Computed values

[RPBE-D3//r²SCAN+rVV10] adsorbed CF₃ on alpha-quartz SiO₂(0001), 9.7 geminal SiOH/nm², 0.70 intact molecules per nm² (remark: the same calculation in r2SCAN+rVV10 missed its lab check): adsorption energy (negative if bound) = -0.11 eV
[HSE06-D3//r²SCAN+rVV10] CF₂ adsorbed on hydroxylated α-Al₂O₃(0001) with 15.3 × 10¹⁴ bridging OH per cm², 0.73 intact molecules per nm² (remark: not checked against measurements): adsorption energy (negative if bound) = -0.58 eV
[rev-vdW-DF2//r²SCAN+rVV10] InMe3 adsorbed on Si(111), with one CH3 on each top Si atom, 0.87 intact molecules per nm² (remark: not checked against measurements): adsorption energy (negative if bound) = -0.41 eV
[rev-vdW-DF2//r²SCAN+rVV10] SiMe3(OMe) adsorbed on amorphous HfO2 with 6.7 OH per nm², 0.84 intact molecules per nm² (remark: not checked against measurements; one small patch, and a learned potential made the glass): adsorption energy (negative if bound) = -1.05 eV